Simulation summary

UOs2Si2 (C2/m), neutral Os vacancy, 30-atom cell, from the pure elements by DFT-LDA (remark: doubtful: it includes the strain energy of another functional's geometry) -> energy of formation 1.81 eV
triclinic ordered Ta0.5Nb0.5C (P-1), neutral carbon vacancy defect (v_C) (site 5 of 5), 32-atom cell, from the pure elements by optB88-vdW (remark: doubtful: it includes the strain energy of another functional's geometry) -> energy of formation 0.50 eV
monoclinic TiSi4C5 (Cm), neutral carbon-on-silicon antisite (C_Si) (site 4 of 4), 30-atom cell, from the pure elements by r2SCAN+rVV10 (remark: doubtful: it includes the strain energy of another functional's geometry) -> energy of formation 4.18 eV
orthorhombic BiAg3Au4 (Pmma), neutral gold-on-silver antisite (Au_Ag) (site 1 of 3), 32-atom cell, from the pure elements by r2SCAN+SOC (remark: doubtful: it includes the strain energy of another functional's geometry) -> energy of formation 0.11 eV
Sc3NiCu2 (Cmmm), neutral Sc-on-Cu antisite, 24-atom cell, from the pure elements by r2SCAN+rVV10 -> energy of formation 1.74 eV
hexagonal BiPtBa (P-6m2), neutral platinum vacancy defect (v_Pt), 24-atom cell, from the pure elements by PET-MAD-S 1.6 (machine-learned potential) -> energy of formation 0.58 eV
tetragonal Cs2GeI4 (I4/mmm), neutral iodine-on-germanium antisite (I_Ge), 35-atom cell, from the pure elements by PET-OMat-S+D3(BJ) (machine-learned potential) -> energy of formation 1.64 eV
tetragonal Sn3Mg4Ba2Sb (P-4m2), neutral tin interstitial (Sn_i), 40-atom cell, from the pure elements by DFT (PBEsol) (remark: doubtful) -> energy of formation 2.20 eV
orthorhombic FeRu5Sc6 (Immm), neutral iron-on-ruthenium antisite (Fe_Ru) (site 3 of 3), 24-atom cell, from the pure elements by HSE06 hybrid DFT (remark: doubtful: it includes the strain energy of another functional's geometry) -> energy of formation 1.32 eV
triclinic TiNa4O4 (P-1), neutral hydrogen in an interstitial position (H_i), 36-atom cell, from the pure elements by DFT (PBEsol) -> energy of formation 1.43 eV
tetragonal Ti5Ge2Sb (I4/mcm), neutral germanium vacancy defect (v_Ge), 32-atom cell, from the pure elements by r2SCAN+D3(BJ)-ATM -> energy of formation 3.47 eV
trigonal ordered InP0.625As0.375 (P3m1), neutral indium vacancy defect (v_In) (site 3 of 8), 48-atom cell, from the pure elements by vdW-DF-cx (remark: doubtful: it includes the strain energy of another functional's geometry) -> energy of formation 3.03 eV
tetragonal In2ZnAg9 (P4/mmm), neutral indium vacancy defect (v_In), 24-atom cell, from the pure elements by PET-OMat-S (machine-learned potential) -> energy of formation 0.76 eV
hexagonal FeNbB4 (P6/mmm), neutral iron vacancy defect (v_Fe), 24-atom cell, from the pure elements by MS0 (remark: doubtful: it includes the strain energy of another functional's geometry) -> energy of formation -0.64 eV
cubic Pt7Ir (Fm-3m), neutral platinum-on-iridium antisite (Pt_Ir), 32-atom cell, Ir-rich by SevenNet-l3i5 (machine-learned potential) -> energy of formation -0.46 eV
orthorhombic GaSc3O6 (Cmc21), neutral oxygen vacancy defect (v_O) (site 3 of 4), 40-atom cell, from the pure elements by DFT-LDA (remark: doubtful: it includes the strain energy of another functional's geometry) -> energy of formation 6.81 eV